A free-standing (100) slab, 0.19 nm thick, of Rh (Fm-3m, No. 225) (1 monolayer, 300 K, transport along [011]) was studied in PBEsol on rescaled r2SCAN geometries (remark: not checked against measurements), where its ballistic conductance per unit width for a Fermi level shift of -0.2 eV equals 7.24 G₀/nm, its ballistic conductance per unit width for a Fermi level shift of -0.1 eV equals 6.87 G₀/nm, its ballistic conductance per unit width for a Fermi level shift of +0.1 eV equals 6.67 G₀/nm and its ballistic conductance per unit width for a Fermi level shift of +0.2 eV equals 6.44 G₀/nm.
Within RPBE on rescaled r2SCAN geometries, a free-standing (110) slab, 1.05 nm thick, of AlRu (Pm-3m, No. 221) (5-atomic-layer slab, ordered N adsorption on the top side at a coverage of 7.9 × 10¹⁴ atoms/cm², conduction along [1-10] at 300 K) (remark: not checked against measurements; functionals differ widely on its moments) is found to have a ballistic conductance per unit width for a Fermi level shift of -0.2 eV of 9.55 G₀/nm, a ballistic conductance per unit width for a Fermi level shift of -0.1 eV of 8.16 G₀/nm, a ballistic conductance per unit width for a Fermi level shift of +0.1 eV of 5.77 G₀/nm and a ballistic conductance per unit width for a Fermi level shift of +0.2 eV of 4.81 G₀/nm.
A free-standing (110) slab, 0.63 nm thick, of AlRh (Pm-3m, No. 221) (3 monolayers, 300 K, transport along [001]) was studied in r²SCAN (remark: not checked against measurements), where its ballistic conductance divided by width (G_b/W) equals 6.77 G₀/nm, its ballistic conductance per unit area equals 0.830 ×10¹⁵ S/m², its ballistic conductance per unit area relative to bulk equals 1.77 and its bulk-normalized conductivity (CRTA, same τ as bulk) equals 1.35.
A free-standing 0.53 nm thick (001) film of TiSi2 (Cmcm) (3 atomic layers, 300 K, current along [100]) was studied in PBEsol on rescaled r2SCAN geometries (remark: not checked against measurements), where its ballistic conductance divided by width (G_b/W) equals 5.88 G₀/nm, its ballistic conductance per unit area equals 0.856 ×10¹⁵ S/m², its ballistic conductance per unit area relative to bulk equals 2.26 and its bulk-normalized conductivity (CRTA, same τ as bulk) equals 2.56.
A free-standing (110) slab, 0.75 nm thick, of CoSi2 (Fm-3m, No. 225) (4-atomic-layer slab, ordered N adsorption on the top side at a coverage of 5 × 10¹⁴ atoms/cm², conduction along [001] at 300 K) was studied in PBEsol on rescaled r2SCAN geometries (remark: not checked against measurements), where its ballistic conductance per unit width for a Fermi level shift of -0.2 eV equals 4.34 G₀/nm, its ballistic conductance per unit width for a Fermi level shift of -0.1 eV equals 5.06 G₀/nm, its ballistic conductance per unit width for a Fermi level shift of +0.1 eV equals 4.54 G₀/nm and its ballistic conductance per unit width for a Fermi level shift of +0.2 eV equals 4.28 G₀/nm.
A free-standing 0.52 nm thick (100) film of TaAs (I41md) (3 atomic layers, 300 K, current along [001]) was studied in PBEsol on rescaled r2SCAN geometries (remark: not checked against measurements), where its ballistic conductance divided by width (G_b/W) equals 1.36 G₀/nm, its ballistic conductance per unit area equals 0.205 ×10¹⁵ S/m², its ballistic conductance per unit area relative to bulk equals 10.8 and its bulk-normalized conductivity (CRTA, same τ as bulk) equals 8.31.
A free-standing (100) slab, 0.44 nm thick, of CoSi (P213, No. 198) (8 atomic planes, Co/Si-terminated top and bottom, each cut 1.32 Å above the next Co/Si plane, 300 K, J ∥ higher-σ in-plane <100> axis) was studied in r²SCAN (remark: not checked against measurements; magnetic here, unlike the bulk, perhaps spuriously; functionals differ widely on its moments), where its ballistic conductance divided by width (G_b/W) equals 1.52 G₀/nm, its ballistic conductance per unit area equals 0.269 ×10¹⁵ S/m², its ballistic conductance per unit area relative to bulk equals 4.10, its bulk-normalized conductivity (CRTA, same τ as bulk) equals 7.40 and its ratio of majority-spin to total ballistic conductance equals 59 %.
A free-standing (10-10) slab, 0.84 nm thick, of MoP (P-6m2, No. 187) ([1-210] transport at 300 K, asymmetrically terminated film of 6 atomic planes, P-terminated top side decorated with ordered H adatoms at an areal density of 9.7 nm⁻²) was studied in PBEsol + non-self-consistent spin-orbit coupling on rescaled r2SCAN geometries (remark: not checked against measurements), where its ballistic conductance divided by width (G_b/W) equals 6.82 G₀/nm, its ballistic conductance per unit area equals 0.633 ×10¹⁵ S/m², its ballistic conductance per unit area relative to bulk equals 1.01, its bulk-normalized conductivity (CRTA, same τ as bulk) equals 0.589 and its G_bal/G_bal,clean along the same crystal direction equals 0.865.
Within PBEsol on rescaled r2SCAN geometries, a free-standing (111) slab, 0.24 nm thick, of Ag (Fm-3m, No. 225) (1 monolayer, 300 K, transport along [10-1]) (remark: not checked against measurements) is found to have a ballistic conductance divided by width (G_b/W) of 3.08 G₀/nm, a ballistic conductance per unit area of 1.02 ×10¹⁵ S/m², a ballistic conductance per unit area relative to bulk of 1.10 and a bulk-normalized conductivity (CRTA, same τ as bulk) of 1.17.
Within PBEsol on rescaled r2SCAN geometries, a free-standing (100) slab, 0.48 nm thick, of W (Im-3m, No. 229) (3 monolayers, 300 K, transport along [001]) (remark: not checked against measurements; functionals differ widely on its moments) is found to have a ballistic conductance per unit width for a Fermi level shift of -0.2 eV of 10.1 G₀/nm, a ballistic conductance per unit width for a Fermi level shift of -0.1 eV of 12.1 G₀/nm, a ballistic conductance per unit width for a Fermi level shift of +0.1 eV of 13.5 G₀/nm and a ballistic conductance per unit width for a Fermi level shift of +0.2 eV of 13.8 G₀/nm.
A free-standing (100) slab, 1.22 nm thick, of AlPt (P213, No. 198) (10 atomic planes, Al/Pt-terminated top and bottom, each cut 0.92 Å above the next Al/Pt plane, 300 K, J ∥ higher-σ in-plane <100> axis) was studied in RPBE on rescaled r2SCAN geometries (remark: not checked against measurements), where its ballistic conductance divided by width (G_b/W) equals 5.22 G₀/nm, its ballistic conductance per unit area equals 0.327 ×10¹⁵ S/m², its ballistic conductance per unit area relative to bulk equals 1.41 and its bulk-normalized conductivity (CRTA, same τ as bulk) equals 1.39.
Within PBEsol on rescaled r2SCAN geometries, a free-standing 0.23 nm thick (100) film of ZrN (Fm-3m) (1 atomic layer, 300 K, current along [001]) (remark: not checked against measurements; a slightly lower magnetic state may exist) is found to have a ballistic conductance per unit width for a Fermi level shift of -0.2 eV of 3.43 G₀/nm, a ballistic conductance per unit width for a Fermi level shift of -0.1 eV of 4.04 G₀/nm, a ballistic conductance per unit width for a Fermi level shift of +0.1 eV of 4.96 G₀/nm and a ballistic conductance per unit width for a Fermi level shift of +0.2 eV of 5.36 G₀/nm.
A free-standing (112) slab, 0.45 nm thick, of AsNb (I41md, No. 109) (asymmetric slab of 4 atomic layers, Nb-terminated top surface, T = 300 K, transport along [11-1]) was studied in PBEsol + non-self-consistent spin-orbit coupling on rescaled r2SCAN geometries (remark: not checked against measurements; gapped, so only thermal carriers conduct and the value is very unsure), where its ballistic conductance divided by width (G_b/W) equals 0.212 G₀/nm, its ballistic conductance per unit area equals 0.0365 ×10¹⁵ S/m², its ballistic conductance per unit area relative to bulk equals 1.27 and its bulk-normalized conductivity (CRTA, same τ as bulk) equals 0.838.
Within r²SCAN, a free-standing (110) slab, 3.11 nm thick, of Al2Cu (I4/mcm, No. 140) ([001] transport at 300 K, 29-atomic-layer slab with two Al-terminated surfaces, each cleaved 1.35 Å above the underlying Al layer) (remark: not checked against measurements) is found to have a ballistic conductance divided by width (G_b/W) of 35.3 G₀/nm, a ballistic conductance per unit area of 0.880 ×10¹⁵ S/m², a ballistic conductance per unit area relative to bulk of 0.790 and a bulk-normalized conductivity (CRTA, same τ as bulk) of 0.657.
Within r²SCAN, a free-standing (110) slab, 1.13 nm thick, of MoSi2 (I4/mmm, No. 139) (5-atomic-layer slab, ordered F adsorption on the top side at a coverage of 5.6 × 10¹⁴ atoms/cm², conduction along [1-10] at 300 K) (remark: not checked against measurements) is found to have a ballistic conductance divided by width (G_b/W) of 3.51 G₀/nm, a ballistic conductance per unit area of 0.240 ×10¹⁵ S/m², a ballistic conductance per unit area relative to bulk of 2.13, a bulk-normalized conductivity (CRTA, same τ as bulk) of 1.50 and a G_bal/G_bal,clean along the same crystal direction of 0.628.
A free-standing (11-20) slab, 1.76 nm thick, of NTa (P-6m2, No. 187) (12 monolayers, 300 K, transport along [0001]) was studied in PBEsol on rescaled r2SCAN geometries (remark: not checked against measurements), where its ballistic conductance divided by width (G_b/W) equals 6.77 G₀/nm, its ballistic conductance per unit area equals 0.299 ×10¹⁵ S/m², its ballistic conductance per unit area relative to bulk equals 9.36, its bulk-normalized conductivity (CRTA, same τ as bulk) equals 8.76 and its ratio of majority-spin to total ballistic conductance equals 58 %.
A free-standing (111) slab, 1.77 nm thick, of RuSi (Pm-3m, No. 221) (21 atomic layers, Si-terminated on both sides, T = 300 K, transport along [10-1]) was studied in RPBE on rescaled r2SCAN geometries (remark: not checked against measurements), where its ballistic conductance per unit width for a Fermi level shift of -0.2 eV equals 12.0 G₀/nm, its ballistic conductance per unit width for a Fermi level shift of -0.1 eV equals 11.1 G₀/nm, its ballistic conductance per unit width for a Fermi level shift of +0.1 eV equals 9.58 G₀/nm and its ballistic conductance per unit width for a Fermi level shift of +0.2 eV equals 7.86 G₀/nm.
A free-standing (100) slab, 1.07 nm thick, of Cu (Fm-3m, No. 225) (6-atomic-layer slab, ordered O adsorption on the top side at a coverage of 7.8 × 10¹⁴ atoms/cm², conduction along [001] at 300 K) was studied in r²SCAN (remark: not checked against measurements), where its ballistic conductance per unit width for a Fermi level shift of -0.2 eV equals 10.6 G₀/nm, its ballistic conductance per unit width for a Fermi level shift of -0.1 eV equals 10.7 G₀/nm, its ballistic conductance per unit width for a Fermi level shift of +0.1 eV equals 11.4 G₀/nm and its ballistic conductance per unit width for a Fermi level shift of +0.2 eV equals 10.4 G₀/nm.
A free-standing (0001) slab, 0.85 nm thick, of Ru (P63/mmc, No. 194) (4 monolayers, 300 K, transport along [1-100]) was studied in RPBE on rescaled r2SCAN geometries (remark: not checked against measurements), where its ballistic conductance divided by width (G_b/W) equals 20.0 G₀/nm, its ballistic conductance per unit area equals 1.80 ×10¹⁵ S/m², its ballistic conductance per unit area relative to bulk equals 1.30 and its bulk-normalized conductivity (CRTA, same τ as bulk) equals 0.977.
A free-standing (110) slab, 3.04 nm thick, of AlNi (Pm-3m, No. 221) (15-atomic-layer slab, ordered O adsorption on the top side at a coverage of 8.6 × 10¹⁴ atoms/cm², conduction along [1-10] at 300 K) was studied in r²SCAN (remark: not checked against measurements), where its ballistic conductance per unit width for a Fermi level shift of -0.2 eV equals 21.8 G₀/nm, its ballistic conductance per unit width for a Fermi level shift of -0.1 eV equals 22.9 G₀/nm, its ballistic conductance per unit width for a Fermi level shift of +0.1 eV equals 23.5 G₀/nm and its ballistic conductance per unit width for a Fermi level shift of +0.2 eV equals 24.3 G₀/nm.
Within RPBE on rescaled r2SCAN geometries, a free-standing (100) slab, 0.77 nm thick, of NiSi (Pnma, No. 62) (atomic layers: 12, termination: Si on Ni (both surfaces), as-cut outer layer spacing: 0.87 Å, adsorbate: N (ordered, top surface), coverage: 5.4 atoms/nm², temperature: 300 K, current direction: [001]) (remark: not checked against measurements; partly reconstructed from the ideal cut) is found to have a ballistic conductance divided by width (G_b/W) of 2.48 G₀/nm, a ballistic conductance per unit area of 0.246 ×10¹⁵ S/m², a ballistic conductance per unit area relative to bulk of 0.503, a bulk-normalized conductivity (CRTA, same τ as bulk) of 0.236 and a G_bal/G_bal,clean along the same crystal direction of 0.641.
Within PBEsol + non-self-consistent spin-orbit coupling on rescaled r2SCAN geometries, a free-standing (111) slab, 1.11 nm thick, of Ir (Fm-3m, No. 225) (5 monolayers, 300 K, transport along [10-1]) (remark: not checked against measurements) is found to have a ballistic conductance per unit width for a Fermi level shift of -0.2 eV of 25.4 G₀/nm, a ballistic conductance per unit width for a Fermi level shift of -0.1 eV of 26.2 G₀/nm, a ballistic conductance per unit width for a Fermi level shift of +0.1 eV of 24.0 G₀/nm and a ballistic conductance per unit width for a Fermi level shift of +0.2 eV of 23.3 G₀/nm.
Within PBEsol on rescaled r2SCAN geometries, a free-standing 0.45 nm thick (100) film of NiSi2 (Fm-3m) (3 atomic layers, both faces Si-terminated, 300 K, current along [011]) (remark: not checked against measurements) is found to have a ballistic conductance per unit width for a Fermi level shift of -0.2 eV of 8.52 G₀/nm, a ballistic conductance per unit width for a Fermi level shift of -0.1 eV of 8.86 G₀/nm, a ballistic conductance per unit width for a Fermi level shift of +0.1 eV of 8.76 G₀/nm and a ballistic conductance per unit width for a Fermi level shift of +0.2 eV of 8.70 G₀/nm.
A free-standing (100) slab, 1.1 nm thick, of Mo (Im-3m, No. 229) (7-atomic-layer slab, ordered N adsorption on the top side at a coverage of 10.1 × 10¹⁴ atoms/cm², conduction along [001] at 300 K) was studied in r²SCAN (remark: not checked against measurements; magnetic here, unlike the bulk, perhaps spuriously; another spin state competes), where its ballistic conductance per unit width for a Fermi level shift of -0.2 eV equals 11.0 G₀/nm, its ballistic conductance per unit width for a Fermi level shift of -0.1 eV equals 11.2 G₀/nm, its ballistic conductance per unit width for a Fermi level shift of +0.1 eV equals 12.2 G₀/nm and its ballistic conductance per unit width for a Fermi level shift of +0.2 eV equals 11.6 G₀/nm.